Simulation summary

At the r²SCAN+rVV10 level, CF$_3$COOH adsorbed on dehydrated a-SiO$_2$ with strained, exposed Si sites and a free OH density of 1.4 nm⁻² (molecular adsorption, coverage 0.69 nm⁻²) (remark: one small patch, and a learned potential made the glass; the surface is metastable, as it has a lower form; at best metastable, as a reacted form is lower in r2SCAN+rVV10) shows an adsorbate charge state from Bader charge analysis (net charge, electron gain negative) of -0.03 e and an adsorbate-induced shift of the vacuum level of -0.71 eV.
At the rev-vdW-DF2 level, SiClCH3 adsorbate on TaSi2(10-12), Si-terminated shows a sum of net atomic Bader charges over the adsorbate of -0.06 e, a ΔΦ (after minus before adsorption) at one adsorbate per 1.53 nm² of -0.07 eV and a wavenumber of the stiffest harmonic adsorbate mode of 3029 1/cm.
According to r²SCAN+rVV10, acetic acid adsorbed on Si0.5Ge0.5(100), with OH on each dimer's Si and H on its Ge, on alternate sides of the row (molecular adsorption, coverage 0.82 nm⁻²) (remark: one random arrangement of the alloy; at best metastable, as a reacted form is lower in r2SCAN+rVV10) has an adsorbate charge state from Bader charge analysis (net charge, electron gain negative) of 0.01 e and an adsorbate-induced shift of the vacuum level of -0.15 eV.
According to r²SCAN+rVV10, Hf(OMe)4 adsorbed on bare α-MoO3(010) (coverage 0.77 per nm², intact) has an adsorbate charge state from Bader charge analysis (net charge, electron gain negative) of 0.08 e and an adsorbate-induced shift of the vacuum level of -0.49 eV.
According to rev-vdW-DF2, Mo((CH3)3CNH2)(NH) adsorbed on Mo/N-terminated β-Mo2N(001) has a sum of net atomic Bader charges over the adsorbate of -0.14 e, a ΔΦ (after minus before adsorption) at one adsorbate per 1.08 nm² of -1.25 eV and a wavenumber of the stiffest harmonic adsorbate mode of 3387 1/cm.
According to rev-vdW-DF2, Mo(CH3C(O)CHC(CH2)O) adsorbed on Mo(111) has a sum of net atomic Bader charges over the adsorbate of -1.77 e, a ΔΦ (after minus before adsorption) at one adsorbate per 1.2 nm² of -0.45 eV and a wavenumber of the stiffest harmonic adsorbate mode of 3081 1/cm.
According to rev-vdW-DF2, CH3C adsorbed on W(110) has a sum of net atomic Bader charges over the adsorbate of -0.93 e, a ΔΦ (after minus before adsorption) at one adsorbate per 1.14 nm² of -0.23 eV and a wavenumber of the stiffest harmonic adsorbate mode of 2972 1/cm.
At the rev-vdW-DF2 level, adsorbed CH$_2$CCH on Cu(111) shows a sum of net atomic Bader charges over the adsorbate of -0.45 e, a ΔΦ (after minus before adsorption) at one adsorbate per 0.9 nm² of -0.71 eV and a wavenumber of the stiffest harmonic adsorbate mode of 3092 1/cm.
According to r²SCAN+rVV10, SiH$_2$I$_2$ on Si(111) whose top Si atoms each carry one H (molecular adsorption, coverage 0.87 nm⁻²) has an adsorbate charge state from Bader charge analysis (net charge, electron gain negative) of 0.02 e and an adsorbate-induced shift of the vacuum level of -0.07 eV.
At the rev-vdW-DF2 level, Co(cyclo[C(CHCH3)CHCHCHCH])(EtCp) adsorbed on Co(0001) shows a sum of net atomic Bader charges over the adsorbate of -1.03 e, a ΔΦ (after minus before adsorption) at one adsorbate per 1.33 nm² of -1.43 eV and a wavenumber of the stiffest harmonic adsorbate mode of 3086 1/cm.
At the r²SCAN+rVV10 level, WF$_6$ on β-Si$_3$N$_4$(0001) with surface coverages of 6.0 OH/nm² and 6.0 NH/nm² (molecular adsorption, coverage 0.67 nm⁻²) (remark: the surface is metastable, as it has a lower form; a bond of the surface opens) shows an adsorbate charge state from Bader charge analysis (net charge, electron gain negative) of -0.32 e and an adsorbate-induced shift of the vacuum level of 0.49 eV.
According to rev-vdW-DF2, SiN(CH3)2 adsorbed on Si/Ti-terminated Ti5Si3(0001) (remark: the program warned about an electronic state) has a sum of net atomic Bader charges over the adsorbate of -0.64 e, a ΔΦ (after minus before adsorption) at one adsorbate per 1.44 nm² of -0.41 eV and a wavenumber of the stiffest harmonic adsorbate mode of 3027 1/cm.
At the r²SCAN+rVV10 level, Hf(OiPr)4 adsorbed on TiN(111), with a full layer of O in the places of the next N, and H on one O in three (molecular adsorption, coverage 0.62 nm⁻²) (remark: an idealized termination) shows an adsorbate charge state from Bader charge analysis (net charge, electron gain negative) of 0.13 e and an adsorption-induced work function change of -0.31 eV.
According to rev-vdW-DF2, SiH2I2 adsorbed on Si-terminated PtSi(011) (axes b < a < c) precovered with 3.8 CH2CHCH2 per nm² (supercell area of 1.58 nm²) has a sum of net atomic Bader charges over the adsorbate of 0.02 e, a work function change upon adsorption, ΔΦ of -0.04 eV and a wavenumber of the stiffest harmonic adsorbate mode of 2183 1/cm.
According to r²SCAN+rVV10, trisilylamine adsorbed on hydroxylated wurtzite ZnO(10-10), with 3.0 terminal OH, 3.0 bridging OH and 3.0 H2O per nm² (molecular adsorption, coverage 0.75 nm⁻²) (remark: at best metastable, as a reacted form is lower in r2SCAN+rVV10) has an adsorbate charge state from Bader charge analysis (net charge, electron gain negative) of 0.02 e and an adsorbate-induced shift of the vacuum level of 0.00 eV.
According to rev-vdW-DF2, atomic B adsorbed on Al/Ni-terminated NiAl(110) has a sum of net atomic Bader charges over the adsorbate of -1.20 e, a ΔΦ (after minus before adsorption) at one adsorbate per 0.94 nm² of 0.02 eV and a wavenumber of the stiffest harmonic adsorbate mode of 696 1/cm.
According to rev-vdW-DF2, OSiO adsorbed on Ni-terminated δ-Ni$_2$Si(100) (axes b < a < c) has a sum of net atomic Bader charges over the adsorbate of -0.88 e, a ΔΦ (after minus before adsorption) at one adsorbate per 1.05 nm² of 0.49 eV and a wavenumber of the stiffest harmonic adsorbate mode of 982 1/cm.
At the rev-vdW-DF2 level, cyclo[C(CHC)CHCHCHCH] adsorbed on Rh(111) precovered with 3.0 I per nm² (supercell area of 1.01 nm²) shows a sum of net atomic Bader charges over the adsorbate of -0.48 e, a work function change upon adsorption, ΔΦ of -0.35 eV and a wavenumber of the stiffest harmonic adsorbate mode of 3113 1/cm.
At the rev-vdW-DF2 level, SiH3SiH2 adsorbed on Si-terminated C54-TiSi2(111) precovered with 3.7 N(CH3)2 per nm² (1.36 nm² cell) shows a sum of net atomic Bader charges over the adsorbate of -0.34 e, a work function change upon adsorption, ΔΦ of 0.26 eV and a wavenumber of the stiffest harmonic adsorbate mode of 2164 1/cm.
At the r²SCAN+rVV10 level, HF adsorbate on hydroxylated α-phase Al$_2$O$_3$(0001) with surface densities of 5.1 nm⁻² terminal OH and 5.1 nm⁻² bridging OH (molecular adsorption, coverage 0.73 nm⁻²) (remark: at best metastable, as a reacted form is lower in r2SCAN+rVV10) shows an adsorbate charge state from Bader charge analysis (net charge, electron gain negative) of -0.06 e and an adsorbate-induced shift of the vacuum level of -0.05 eV.
At the rev-vdW-DF2 level, CCCCC adsorbed on Al-terminated θ-CuAl2(001) (remark: the surface itself rearranges) shows a sum of net atomic Bader charges over the adsorbate of -3.48 e, a ΔΦ (after minus before adsorption) at one adsorbate per 1.46 nm² of 0.17 eV and a wavenumber of the stiffest harmonic adsorbate mode of 1823 1/cm.
At the rev-vdW-DF2 level, O(ads) on Ru(10$\bar{1}$5) predosed with O to 8.9 atoms per nm² (supercell area of 1.35 nm²) (remark: the layer rearranges into a higher form than its reference, and a lower one may exist; the search may have missed a lower arrangement of the layer) shows a sum of net atomic Bader charges over the adsorbate of -0.77 e, a work function change upon adsorption, ΔΦ of 0.04 eV and a wavenumber of the stiffest harmonic adsorbate mode of 541 1/cm.
According to r²SCAN+rVV10, AlCl3 adsorbed on hydroxylated tetragonal SrTiO3(001), SrO-ended, with 3.3 OH that bridge two Sr and 3.3 lattice OH per nm² (coverage 0.83 per nm², intact) (remark: the real surface's reconstruction is left out; the surface is metastable, as it has a lower form) has an adsorbate charge state from Bader charge analysis (net charge, electron gain negative) of -0.01 e and an adsorbate-induced shift of the vacuum level of 1.36 eV.
At the r²SCAN+rVV10 level, adsorbed CHF$_3$ on a hydroxylated monoclinic HfO$_2$($\bar{1}$11) slab with 2.3 terminal OH, 2.3 bridging OH and 2.3 H$_2$O per square nanometre (molecular adsorption, coverage 0.76 nm⁻²) shows an adsorbate charge state from Bader charge analysis (net charge, electron gain negative) of -0.02 e and an adsorbate-induced shift of the vacuum level of -0.02 eV.